Pt1 Sb1 Se1 in P2₁3 by r2SCAN meta-GGA → ε_2 at 0.5 eV excluding the intraband (Drude) term 105, ε_2 at 0.75 eV excluding the intraband (Drude) term 42, ε_2 at 1 eV excluding the intraband (Drude) term 20, ε_2 at 1.25 eV excluding the intraband (Drude) term 13, ε_2 at 1.5 eV excluding the intraband (Drude) term 11, ε_2 at 2 eV excluding the intraband (Drude) term 12
Ti4GaC2Se in P-6m2 by r2SCAN meta-GGA → ε_2 at 0.5 eV excluding the intraband (Drude) term 50, ε_2 at 0.75 eV excluding the intraband (Drude) term 47, ε_2 at 1 eV excluding the intraband (Drude) term 33, ε_2 at 1.25 eV excluding the intraband (Drude) term 29, ε_2 at 1.5 eV excluding the intraband (Drude) term 20, ε_2 at 2 eV excluding the intraband (Drude) term 18